Simulation summary

LDA run on m-HfO₂ (P21/c), clamped to the polar phase's (001) plane at +1% biaxial strain, in its own lowest orientation (remark: not checked against measurements) finished: ΔE vs. polar Pca21 film = -49.4 meV per formula unit